Calculated properties

PET-OMat-S (machine-learned potential) gives Ag2SeS (space group R-3m) a min. optical phonon freq. at Γ (imag. as negative) of -90.56 1/cm.
Stillinger-Weber (force field) gives CdZnSeTe (space group P3m1) (-0.5% equibiaxial strain in (0001)) a min. optical phonon freq. at Γ (imag. as negative) of 69.08 1/cm.
PBE predicts that a 2D sheet of gallium nitride (GaN) has a min. optical phonon freq. at Γ (imag. as negative) of 284.3 1/cm.
MACE-MPA-0 (machine-learned potential) gives GaY2N3 (space group P3m1) a min. optical phonon freq. at Γ (imag. as negative) of 59.66 1/cm.
SevenNet-0+D3(BJ) (machine-learned potential) gives ZnSnO2 (space group P4mm) (remark: doubtful: it relaxed to a cell whose proportions differ from the given one's by over 8%) a min. optical phonon freq. at Γ (imag. as negative) of 128.8 1/cm.
MACE-MPA-0 (machine-learned potential) predicts that MoZrN2 (space group P-6m2) (remark: doubtful: it relaxed to a cell whose proportions differ from the given one's by over 8%) has a min. optical phonon freq. at Γ (imag. as negative) of -87.67 1/cm.
PBEsol predicts that ordered Sn₀.₅Ge₀.₅Te (space group Pm) has a min. optical phonon freq. at Γ (imag. as negative) of 40.15 1/cm.
SevenNet-l3i5 (machine-learned potential) gives LaBiGa2O6 (space group P4/mmm) a min. optical phonon freq. at Γ (imag. as negative) of -172.2 1/cm.
MACE-MPA-0 (machine-learned potential) gives molybdenum chromium silicide (MoCr₃Si₄) (space group R3) a min. optical phonon freq. at Γ (imag. as negative) of 136.2 1/cm.
LDA gives CdHgSSe (space group P3m1) a min. optical phonon freq. at Γ (imag. as negative) of 27.79 1/cm.
LDA gives Al2PAs (space group P3m1) (+3% uniaxial strain along [0001], other dimensions held) a min. optical phonon freq. at Γ (imag. as negative) of 51.18 1/cm and an average high-frequency dielectric constant of 9.004.
PBEsol predicts that TiAl intermetallic (space group P-6m2) has a min. optical phonon freq. at Γ (imag. as negative) of 183.1 1/cm.
MACE-MPA-0 (machine-learned potential) gives WSiC2 (space group R3m) a min. optical phonon freq. at Γ (imag. as negative) of 151.5 1/cm.
CHGNet 0.3.0 (machine-learned potential) gives TaSbO₅ (space group I4mm) a min. optical phonon freq. at Γ (imag. as negative) of 78.97 1/cm.
PET-MAD-S 1.6 (machine-learned potential) gives scandium titanium nitride (ScTiN₂) (space group Pmmn) a min. optical phonon freq. at Γ (imag. as negative) of 214.7 1/cm.
SevenNet-0 (machine-learned potential) predicts that Sr₃Bi₄ intermetallic (space group Fdd2) has a min. optical phonon freq. at Γ (imag. as negative) of 17.65 1/cm.